Compound	Method	Remark	Result
CaF2(110)/Si(110), lattice match 2	r2SCAN+rVV10	-	work of separation 0.898 J/m²; shortest distance across 1.79 Å; interface dipole -3.40 eV
Pnma CaSnO3(001) on Fm-3m Ba2MgWO6(110), fit 2	r2SCAN+rVV10	-	work of separation 1.17 J/m²; shortest distance across 2.22 Å; interface dipole -0.332 eV
interface of PbTiO3 with NaSbO3 (substrate: NdGaO3(001))	a dielectric-dependent hybrid + SOC	this method failed a lab check: barrier for electrons	electron barrier from the first layer into the second -0.908 eV
KCl(110) deposited on RbSmSe2(10-14), lattice match 2	r2SCAN+rVV10 with HSE06 band edges	4f levels left out	valence offset (film less substrate) -3.19 eV; conduction offset (film less substrate) 0.896 eV